When CdBe3S3Se in Pmm2 is calculated with DFT-PBEsol, the lowest optical phonon at the zone centre (negative if imaginary) is 65.34 cm⁻¹.

We ran DFT-r2SCAN on CdBe4S2Se3 in Imm2 (+1.5% uniaxial strain along [010]) and found that its lattice constant a is 3.655 Å, its lattice constant b is 3.712 Å, its lattice constant c is 26.70 Å, its density is 4.121 g/cm³, its mean distance to the nearest neighbour is 2.235 Å and its shortest distance from Cd to its first shell of neighbours is 2.601 Å.

When GeSi7 in Cm is calculated with DFT-PBEsol, the lowest optical phonon at the zone centre (negative if imaginary) is 90.74 cm⁻¹.

We ran PET-OMat-S (machine-learned potential) on trigonal ordered GaP₀.₅Sb₀.₅ in No. 156 (+1% strain along [11̄00], no Poisson relaxation) and found that its energy relative to the unstrained cell is 0.776 meV/atom and its uniaxial stress, positive in tension is 0.973 GPa.

When tetragonal Ag1 As1 Na2 S4 in No. 82 is calculated with BEEF-vdW, the volume is 23.9 Å³ per atom.

We ran MS-PBEl on TaRhGe in F-43m and found that its energy of formation is -0.60 eV per atom.

When orthorhombic Ba2 Ca1 F6 in No. 71 is calculated with DFT-PBEsol, the mean electron mass is 0.51 electron masses.

When trigonal ordered LaTlS₀.₅Se₁.₅ in No. 156 is calculated with DFT-PBEsol, the energy of formation is -1.42 eV per atom.

When orthorhombic Mo2 Si6 W1 in No. 21 is calculated with DFT-PBEsol, the energy of formation is -0.51 eV per atom.

We ran DFT-PBEsol on Na2AcYS4 in P2/m and found that its lowest optical phonon at the zone centre (negative if imaginary) is 59.42 cm⁻¹, its mean electronic relative permittivity is 5.226 and its long-wavelength refractive index (mean over directions) is 2.286.

We ran MACE-MPA-0 (machine-learned potential) on Y3CoNi2 in P4/mmm and found that its energy of formation is -0.29 eV per atom.

When tetragonal Al2 Mg1 Zn2 in No. 139 is calculated with LDA+SOC, the calculated band gap is 0.00 eV.

When tetragonal K1 Li2 Se4 V1 in No. 121 is calculated with DFT-HSE06, the mean electron mass is 1.21 electron masses.

When BaPt2As in I-42d (at 0.5 GPa) is calculated with BEEF-vdW (remark: doubtful), the density of states within about 0.2 eV of the Fermi level is 0.310 states/eV per atom.

We ran DFT-PBEsol on tetragonal Ca1 Ga1 In1 S4 in No. 125 and found that its hole mass (harmonic mean over directions) is 0.758 m_e, its shear modulus (Hill average) is 20.67 GPa, its Young's modulus (Hill average) is 53.02 GPa, its elastic constant C11 is 57.88 GPa and its elastic constant C12 is 31.13 GPa.

When tetragonal Al1 Li2 O4 Y1 in No. 121 is calculated with DFT-PBEsol, the elastic Debye temperature is 548.9 K.